Calculated properties

(110) BiZnCu surface in F-43m, #216, 10.9 Å thick by r²SCAN+SOC -> DOS near E_F (about ±0.2 eV) 0.292 states/eV per atom
(010) Sc3GeTe2 surface in C2/c, #15, 18.1 Å thick by r2SCAN -> work function Φ 3.6 eV
MgO in Ibam, #72, sulfur-on-oxygen substitution (site 1 of 3), 1 in every 24 substituted by PBEsol (remark: doubtful: the cell isn't fully relaxed) -> calculated widest gap in the density of states around E_F 2.770 eV, calculated ε(lowest unoccupied) − ε(highest occupied) 2.770 eV [observed: undoped MgO (rocksalt, Fm-3m): band gap 7.77 eV (300 K)]
Sr2Ba2O3 in Cmm2, #35 by N12 -> K_0 39 GPa
(100) Ca3Sr2Ba4 surface in C2/m, #12, 9.4 Å thick by r2SCAN (remark: doubtful) -> DOS near E_F (about ±0.2 eV) 1.648 states/eV per atom
(101) Cu7Ag3 surface in P4/mmm, #123, 11.2 Å thick by r2SCAN -> surface energy 1.5 J/m2
CaLaCuGa, (110) film, about 10 Å thick, with Mg for the outermost Ca by HISS -> work function Φ 3.3 eV
tetra-auricupride (CuAu), (101) surface, 11.1 Å thick by r2SCAN -> calculated band gap E_g 0.0 eV
(110) SnRhRuY surface in F-43m, #216, 4.6 Å thick by LDA (remark: doubtful: it includes the strain energy of another functional's geometry) -> surface energy 1.6 J/m2
Ni4Pt3Co2Fe3 in Pm, #6, neutral cobalt monovacancy (next to 4 Fe, 2 Ni and 6 Pt), calculated in a cell of 24 atoms by PBEsol -> DOS near E_F (about ±0.4 eV) 0.875 states/eV per atom, spin polarization near E_F -43.57 %, total magnetization of the cell 29.52 Bohr magnetons, largest on-site spin moment 2.986 Bohr magnetons
Tl2TcFCl5 in I4mm by r²SCAN+SOC -> formation energy per atom -1.2 eV per atom
(110) Zn4AgAu5 surface in P4/mmm, #123, 4.3 Å thick by HSE06 -> DOS near E_F (about ±0.2 eV) 0.291 states/eV per atom
Al8NbHf3 in R3m, #160 by r2SCAN -> lattice parameter a 5.218 Å, c-axis lattice parameter 25.59 Å
AlGaIn2P4 in P3m1, #156, neutral aluminum-on-indium antisite defect (site 1 of 2), pure-element reservoirs, 32-atom supercell by PBEsol -> formation energy E_f -0.8 eV
WMn2Ga in Fm-3m, (110) surface, 6.2 Å film by PBEsol -> surface energy 2.6 J/m2
La2TeH4 in R-3m, P substituting for Te, 25% P by r2SCAN (remark: doubtful) -> largest on-site spin moment 0.610 Bohr magnetons